Calculated properties

| formula | case | theory | remark | C_Q(⁷¹Ga) [MHz] | electric field gradient asymmetry parameter |
|---|---|---|---|---|---|
| Ga-Zn-O in the amorphous phase (Ga:Zn at. ratio 2:1) | Ga atom (bonded to 4 O; 4.00 Å from the defect) at an O vacancy (charge 0; the missing O was bonded to 2 Ga and 2 Zn; nearest metals Zn at 2.1 Å, Ga at 2.2 Å, Ga at 2.2 Å, Zn at 2.3 Å and Ga at 3.5 Å) | DFT (r2SCAN) | such values missed their lab check; a learned potential made the glass; the sign means little, as η is near 1 | 18.1 | 0.97 |